Within DFT (r2SCAN), an additional F atom in a-Ru37Ta37N26 (one cell, ground-state site, nearby Ta at 2.16, 2.19 and 2.59 Å) (remark: a most stable site has a host atom moved to another place, and a lower one may have been missed; a learned potential made the glass) is found to have a vibrational frequency of F in the fixed host (lowest of three modes) of 269 cm⁻¹, a vibrational frequency of F in the fixed host (middle of three modes) of 292 cm⁻¹ and a vibrational frequency of F in the fixed host (highest of three modes) of 369 cm⁻¹.
Within rev-vdW-DF2, the activated complex for fluorine diffusion into the (110) face of CoAl terminated by aluminum and cobalt (the most weakly bound atom of an adsorbed layer of 10.3 F atoms/nm² (7 per cell), with the others left on the surface, between its most stable site on the surface and that 2.15 to 4.3 Å deep) (remark: the saddle leads to a state with another adatom moved) is found to have a vibrational frequency of F in the fixed host (lower of two modes across the path) of 311 cm⁻¹ and a vibrational frequency of F in the fixed host (higher of two modes across the path) of 587 cm⁻¹.